fluorine-passivated Si(100)-2×1 surface with one fluorine atom on each dimer atom, etch step Cl2(g) → Cl (on a further Si and a further Si) + Cl (on the site's own Si), with the surface's Si-Si parted (the first reaction of Cl2 near the Si-Si back bond of (*Si)2SiF2; once the site has reacted with 1 F2), in-plane cell area of 1.18 nm² by HSE06-D3(BJ)//r²SCAN+rVV10 (remark: its k-points omit Γ, so the gap may be too wide) -> theoretical band gap of the thin slab before the reaction step, including surface states 1.91 eV, vacuum-aligned HOMO level of the starting slab -7.13 eV, energy of the lowest unoccupied state of the initial slab, referenced to vacuum -5.22 eV, theoretical HOMO–LUMO gap of the thin slab at the transition state, including surface states 1.73 eV, theoretical E<sub>gap</sub> (thin slab, incl. surface states, products adsorbed) 1.50 eV
non-crystalline In-Ga oxide of metal composition In:Ga = 2:1, Ga atom (bonded to 5 O; 3.78 Å from the defect) at interstitial H (charge -1; as H on metal; nearest metals In at 1.8 Å, In at 1.9 Å, In at 2.9 Å, In at 3.0 Å and Ga at 3.7 Å) by HSE06 on r²SCAN geometries (remark: such values missed their lab check; a learned potential made the glass; usually not the lowest form at this charge) -> quadrupole interaction constant C_Q of the ⁷¹Ga nucleus -19.2 MHz
4H-silicon carbide (space group P6<sub>3</sub>mc, #186), Si-site Al paired with C-site Cl, 4H stacking, defect charge +2, Si site with 4×C at 1.88 to 1.89 Å plus C site with 4×Si at 1.89 Å by r²SCAN (remark: such values missed their lab check) -> ΔE<sub>B</sub>(C 1s) relative to the perfect crystal (initial state, mean of 3 atoms 2.3 Å from the defect centre) 0.12 eV, ΔE<sub>B</sub>(Si 2p) relative to the perfect crystal (initial state, mean of 3 atoms 2.9 Å from the defect centre) 1.70 eV, ΔE<sub>B</sub>(C 1s) relative to the perfect crystal (initial state, mean of 5 atoms 3.3 Å from the defect centre) 1.03 eV, ΔE<sub>B</sub>(Si 2p) relative to the perfect crystal (initial state, mean of 3 atoms 3.7 Å from the defect centre) 0.53 eV, initial-state C 1s core-level binding energy shift relative to the pristine crystal for an atom 3.7 Å from the defect center 0.90 eV, ΔE<sub>B</sub>(C 1s) relative to the perfect crystal (initial state, mean of 3 atoms 4.2 Å from the defect centre) 1.08 eV
non-crystalline Ga-Zn oxide of metal composition Ga:Zn = 2:1, O atom (bonded to 3 Ga at 1.82 to 2.03 Å), non-defective cell, melt-quench realization 7 by HSE06 on r²SCAN geometries (remark: such values missed their lab check; a learned potential made the glass) -> C_Q(¹⁷O) 5.30 MHz
SiI<sub>3</sub>OCH<sub>3</sub>* decomposition to CH<sub>3</sub>O* and SiI<sub>3</sub>* over the Si-terminated (210) facet of HfSi (lattice parameters ordered b < c < a) by harmonic transition-state theory on optB88-vdW//rev-vdW-DF2 (remark: the same calculation in rev-vdW-DF2 missed its lab check on barriers; an adsorbate has partly split; the path may rise further; it probably has a faster way to split; only an estimate, as no saddle converged) -> log10(k<sub>1</sub>/s⁻¹), forward step, T = 200 °C 9.4, log10(k<sub>1</sub>/s⁻¹), forward step, T = 300 °C 9.8, log10(k<sub>1</sub>/s⁻¹), forward step, T = 400 °C 10.1, log10 of the reverse reaction rate per site in s⁻¹ at unit coverages and 300 °C 3.8
dried amorphous SiO2, with strained, exposed Si and 1.4 free OH per nm², surface Si atom (bonded to 4 O, and to N of the adsorbate; 1.4 Å below the adsorbate-free surface's top heavy atom) beside intact adsorbed ZrCp(NMe2)3, coverage 0.69 per nm² by r²SCAN ΔSCF on r²SCAN+rVV10 geometries (remark: its lab check passed, but had no case like this; one small patch, and a learned potential made the glass; the surface is metastable, as it has a lower form; partly dissociated, with a bond stretched by over 18%; at best metastable, as a reacted form is lower) -> binding energy E<sub>b</sub> of the silicon 2p3/2 level with respect to the vacuum level of the surface without adsorbates (calibrated to one measured line) 108.94 eV, silicon 2p3/2 core-electron binding energy shift (ΔCEBE) from the same level in the substrate 0.13 eV, Si 2p3/2 XPS shift due to initial-state effects, measured from the substrate's own peak 0.64 eV, Si 2p3/2 core-level shift from the substrate line (final-state part only) -0.51 eV
fluorinated α-Al2O3(0001), with 10.2 F per nm², ligand transfer F* + SiCl4 → Cl* + SiFCl3, which hands Cl to a top Al atom (originally bonded to 2 O and 2 F; already with 1 Cl in place of as many F), 1.37 nm² cell by RPBE//r²SCAN+rVV10 (remark: not checked against measurements; the starting surface has a lower form) -> E<sub>ads</sub> of the reactant prior to reaction (more negative = stronger binding) 0.43 eV, reaction energy to the adsorbed products, referenced to the separated reactants, excluding desorption 1.49 eV, energy change of reaction at infinite separation of reactants and products, using the lowest-energy form of the surface found 0.98 eV
Ag diffusion in fcc Rh (bulk) by r²SCAN (remark: this method missed its lab check) -> Q (formation + migration) 3.45 eV
shorted FeCAP made of (001)-oriented Pca21 ZrO<sub>2</sub> and W(110) electrodes, 8 cation planes thick, bcc W strained to fit the film, abrupt single-domain model, polarization counted from cubic fluorite, with 1/2 N added for each outermost cation at its top interface, polarized away from the top interface by PBEsol on r²SCAN+rVV10 geometries (remark: the same calculation in HSE06 missed its lab check) -> E<sub>C</sub> − E<sub>F</sub> at the interface that the polarisation points away from 1.23 eV, electron SBH at the interface on the head side of the polarization vector 1.61 eV, Φ<sub>p</sub> (P pointing away from the interface) 2.62 eV, p-type Schottky barrier with polarisation pointing towards the interface 2.24 eV
Be-doped wurtzite ZnO with Be on 25% of cation sites, (0001) film with ε<sub>xx</sub> = ε<sub>yy</sub> = +3% in the film plane, one Zn<sub>36</sub>Be<sub>12</sub>O<sub>48</sub> SQS supercell, all dipoles reversed together via the layered hexagonal structure by HSE06 on r²SCAN+rVV10 geometries (remark: not checked against measurements) -> transition-state energy for polarization switching, relative to the initial polar state 166.8 meV per formula unit
ordered Ga<sub>0.125</sub>Al<sub>0.875</sub>N (space group Cm, #8), Ga-site Na, alloy with ordered site occupancies by HSE06 -> minimum Na–N interatomic distance in charge state 0 2.15 Å, off-center displacement of Na (charge state 0) 0.07 Å
Cu (space group Fm-3m), solute Au on the (111) surface, unreconstructed, with the B step (close-packed, with a triangular microfacet), on the vicinal (332) surface with terraces 11.7 Å wide, one Au per 7.6 Å of step, relative to Au in place of a top-layer Cu atom in the terrace's middle by PBEsol (remark: not checked against measurements) -> E<sub>site</sub> (solute replacing Cu at the step edge) -0.03 eV, relative energy of the solute on a first-layer Cu lattice site at the base of the step 0.23 eV, site energy of the solute adsorbed at the step, with a bulk reservoir for the extra copper atom 0.32 eV, site energy as a terrace adatom (extra Cu atom referenced to the bulk) 0.96 eV
a-InGaZnO<sub>4</sub> (cooling rate 3 K/ps), Zn atom (bonded to 4 O; 2.15 Å from the defect) at an O vacancy (charge +2; the missing O was bonded to 2 In and 2 Zn; nearest metals Zn at 2.1 Å, In at 2.2 Å, In at 2.3 Å, Zn at 2.5 Å and Ga at 2.7 Å) by LAK on r²SCAN geometries (remark: such values missed their lab check; a learned potential made the glass; includes a lasting rearrangement of the glass) -> ⁶⁷Zn quadrupolar coupling constant C_Q 20.0 MHz
non-crystalline In-Zn oxide of metal composition In:Zn = 1:3, Zn atom (bonded to 4 O; 3.19 Å from the defect) (the higher in coupling of 2 such) at interstitial H (charge -1; as a hydroxyl; nearest metals Zn at 2.4 Å, Zn at 2.7 Å, Zn at 2.7 Å, In at 2.8 Å and In at 2.9 Å) by LAK on r²SCAN geometries (remark: such values missed their lab check; a learned potential made the glass; it may ionize in a larger cell; metals trap two of the electrons, and in HSE06 such forms are almost never as stable as charge +1; includes a lasting rearrangement of the glass) -> ⁶⁷Zn quadrupolar coupling constant C_Q 15.8 MHz
amorphous In-Zn oxide (In:Zn = 2:1), O atom (neighbours Zn at 1.98 Å (which has 4 O), In at 2.11 Å (5 O), Zn at 2.14 Å (4 O), In at 2.19 Å (5 O)), defect-free, quenched sample 8, 1 eV broadening, energy scale calibrated to ZnO's measured peak by r²SCAN with a full core hole (remark: not checked against measurements; a learned potential made the glass) -> O K-edge XAS peak cross-section (1st of 4 peaks) 1.01 Mb, O K-edge absorption cross section at the 2nd of 4 peaks 0.89 Mb, O K-edge XAS peak height (absolute cross section, 3rd of 4 peaks) 0.62 Mb, absolute height of the 4th of 4 oxygen K-edge XAS peaks 0.31 Mb
ordered In<sub>0.25</sub>Al<sub>0.75</sub>P (space group P-43m, #215), In-site Mg, alloy with ordered site occupancies by r²SCAN with HSE06 band edges (remark: this method missed its lab check) -> highest stable charge state 0.00 e, q<sub>min</sub> (lowest stable charge state) -1 e
single Sn atom on freestanding 1H-WSe<sub>2</sub> monolayer with two adjacent Se column vacancies (four Se atoms missing) by RPBE on r²SCAN+rVV10 geometries (remark: the same calculation in r2SCAN+rVV10 missed its lab check) -> E<sub>b</sub> at the lowest-energy site, relative to the free atom (positive = bound) 2.61 eV, relative energy of the permeation transition state (reference: isolated atom) -0.74 eV, relative energy of the deepest site (zero: adatom on pristine sheet) -2.15 eV, energy of the penetration transition state referenced to the adatom on the pristine sheet -0.28 eV
amorphous HfO<sub>2</sub> with a surface OH density of 6.7 nm⁻², surface Hf atom (bonded to 6 O, and to F of the adsorbate; 3.1 Å below the adsorbate-free surface's top heavy atom) beside intact adsorbed CF2, areal coverage of 0.84 per square nanometer by PBEsol ΔSCF on r²SCAN+rVV10 geometries (remark: its lab check passed, but had no case like this; one small patch, and a learned potential made the glass; partly dissociated, with a bond stretched by over 18%; its calibration, in a metal, may not carry over; at best metastable, as a reacted form is lower; a bond of the surface opens; less sure for a transition metal in a compound) -> binding energy E<sub>b</sub> of the hafnium 4f7/2 level with respect to the vacuum level of the surface without adsorbates (calibrated to one measured line) 20.60 eV
reaction CH2C(O)CCHCHC* + O* → CHC(O)CCHCHC* + OH* on the Pt(111) surface by rev-vdW-DF2 -> stretched C-H bond length in the TS geometry (bond breaking) 1.35 Å, d(H–O) at the transition state for the incipient bond 1.25 Å, absolute value of the transition-state imaginary frequency, frozen slab 1323 cm^-1, net Bader charge of the adsorbate at the transition state -0.82 e, ZPE correction to the forward barrier -0.15 eV
NH<sub>2</sub> adsorption on the Ru/Si-terminated CsCl-type RuSi(110) surface bearing 6.2 N per nm², A = 0.97 nm² by rev-vdW-DF2 (remark: the surface itself rearranges; an adsorbed state may be short-lived) -> total net Bader charge summed over the adsorbate atoms -0.58 e, Δφ on adsorption -0.62 eV, highest adsorbate normal-mode frequency (harmonic approximation) 3457 cm^-1
beta-Si3N4 (space group P63/m), P on Si's site next to P on Si's site, net spin 1 μB at charge -1 and 0 μB at charge -2 by HISS (remark: it has rearranged away from the named sites; one charge is never the lowest (negative U); this method missed its lab check) -> double acceptor level (1-/2-) above E<sub>v</sub> 4.88 eV, double acceptor level (1-/2-) below E<sub>c</sub> 1.74 eV
Ge monovacancy near the interface between HfO<sub>2</sub> and Ge(001), Ge region, 7.5 Å from its upper (001) boundary with HfO<sub>2</sub> (interface no. 1), 4 Ge in the site's first coordination shell by HSE06 (remark: one site in one model; a nearby site is lower; a lower state of another sort isn't counted; not converged with the cell's size; this method missed its lab check; includes rebonding) -> ε<sub>vert</sub>(0→-1) − E<sub>V</sub>(Ge) 0.24 eV, E(q = -1, geometry of q = 0) − E(q = -1, relaxed geometry) 0.04 eV, ε<sub>vert</sub>(-1→0) − E<sub>V</sub>(Ge) -0.04 eV, E(q = 0, geometry of q = -1) − E(q = 0, relaxed geometry) 0.24 eV, mass-weighted atomic displacement on charge capture or emission, ΔQ (0/-1) 16.8 amu^½ Å
first transition state for In–N bond cleavage in InCl<sub>2</sub>(H<sub>2</sub>O)-NHIn(OH)<sub>2</sub>(H<sub>2</sub>O) (InN cluster model) by HF in water, 3 further explicit waters, etchant at 1 mol/L, a path on which the metal first binds the new group; at this point: In-F forms by B3LYP-D4/C-PCM -> indium–nitrogen separation along the bond to the leaving group 2.198 Å, imaginary frequency magnitude 79 cm^-1, length of the forming In–F bond 2.684 Å, angle between the forming bond and the leaving-group bond 76 °
amorphous In-Ga-Zn oxide (In:Ga:Zn = 1:2:1), O atom (bonded to 1 In, 1 Ga and 1 Zn at 1.84 to 2.13 Å), defect-free, quenched sample 5 by HSE06 on r²SCAN geometries (remark: such values missed their lab check; a learned potential made the glass) -> C_Q(¹⁷O) 4.88 MHz
reaction Ni(tmeda)Cl2* + AlCl3* → Ni(tmeda)Cl* + AlCl4* on Al-terminated NiAl(100), tmeda: tetramethylethylenediamine by rev-vdW-DF2 (remark: this method missed its lab check) -> activation energy relative to the separately adsorbed reactants 0.24 eV
reaction Mo(CH2CHCH2)Cp(CO)2* → MoCp(CO)2* + CH2CHCH2* on Mo(110) precovered with 4.6 O per nm², A = 1.75 nm² by harmonic transition-state theory on rev-vdW-DF2 (remark: this method missed its lab check on clean surfaces' barriers; any barrier to entering the layer is left out; may be too fast, as any rise to the separated fragments isn't counted) -> log10 of the unblocked reaction probability per gas-surface encounter at 300 °C (no blocking by the layer) 0.0
quartz-type germanium dioxide, Ge-site Y, charge +1, spin 1, about C1 symmetry, nucleus: O with 2 Ge at 1.75 to 1.76 Å, 5.36 Å from the atom with the most spin by r²SCAN on HSE06 geometries (remark: a lower, rearranged state exists; the ground state is unsure; in a test radical the isotropic part was over 25% off the all-electron value) -> isotropic ¹⁷O hyperfine constant A<sub>iso</sub> -9.28 MHz, axial component of the ¹⁷O hyperfine tensor, (A∥ − A<sub>iso</sub>)/2 -3.00 MHz
gaseous Nb(NtBu)Cl, name: (tert-butylimido)chloroniobium by G0W0@ωB97X-D3(BJ)//ωB97X-D3(BJ) (remark: not checked against measurements) -> IE of occupied level 13, numbered from the top with degenerate levels merged 17.6 eV, IE of occupied level 14, numbered from the top with degenerate levels merged 22.3 eV, IE of occupied level 15, numbered from the top with degenerate levels merged 22.7 eV, IE of occupied level 16, numbered from the top with degenerate levels merged 23.6 eV, IE of occupied level 17, numbered from the top with degenerate levels merged 26.6 eV
non-crystalline Ga-Zn oxide of metal composition Ga:Zn = 1:1, Zn atom (bonded to 4 O at 1.86 to 2.12 Å), non-defective cell, melt-quench realization 4 by HSE06 on r²SCAN geometries (remark: such values missed their lab check; a learned potential made the glass) -> ⁶⁷Zn quadrupolar coupling constant C_Q -29.2 MHz
extra H atom at an interstitial site near the amorphous La<sub>2</sub>O<sub>3</sub>/amorphous SiO<sub>2</sub> interface, in amorphous La<sub>2</sub>O<sub>3</sub>, 5.5 Å away from interface 1, relaxed coordination 1 × La + 1 × O in charge state +2 and 4 × La in charge state -1 by HSE06 (remark: one site in one model; the H stays a proton, with its electrons on the stack's own atoms; this method missed its lab check) -> isotropic part of the 139La hyperfine tensor at the atom with the largest spin, charge state 0 512.1 MHz
Si<sub>0.5</sub>Ge<sub>0.5</sub>(100)-(2×1):Cl surface with one Cl bonded to each dimer atom, one impact of a neutral 25 eV Ar atom, vertical incidence, aimed 0.1 Å from the highest Si, line passing 0.64 Å from an Cl at z = +1.9 Å and 0.10 Å from an Si at z = 0 (z up from the top), slab 0 K by r²SCAN molecular dynamics (remark: one trajectory, not a mean) -> max. Ar depth relative to the highest host atom (positive below, negative above) -2.21 Å, projectile–Cl d<sub>min</sub> over the whole run 1.67 Å, projectile–Ge d<sub>min</sub> over the whole run 2.70 Å, projectile–Si d<sub>min</sub> over the whole run 3.02 Å, max. recoil energy (target Si atoms) 2.83 eV, max. recoil energy (target Ge atoms) 1.57 eV
SiH<sub>2</sub>CH<sub>3</sub>/CoSi(100) (Co/Si termination, acac precoverage 2.6 × 10¹⁴ cm⁻²), 1.56 nm² cell, acac: acetylacetonate by rev-vdW-DF2 -> shortest Si-Co distance (adsorbate Si, surface Co) 2.27 Å, shortest Si-Si bond length at the adsorbate/surface interface 2.76 Å, shortest H-Co distance (adsorbate H, surface Co) 1.55 Å, adsorbate C–H bond length 1.10 Å, adsorbate C–Si bond length 1.90 Å, longest Si-H bond length in the adsorbate 1.72 Å